Computed values

With PBEsol on HSE06 geometries, we obtain for the (Mg_Al–Ge_Al) defect complex in α-alumina [R-3c, rhombohedral] (charge -1, spin 1/2, about C3 symmetry, nucleus: Mg with 6 O at 1.95 to 2.11 Å, part of the defect, 2.72 Å from the atom with the most spin) (remark: this charge is never the stable one) a ²⁵Mg nuclear quadrupole coupling constant of 5.11 MHz and a ∫(ρ↑ − ρ↓) dV over the atom's Voronoi cell of -0.001 electrons.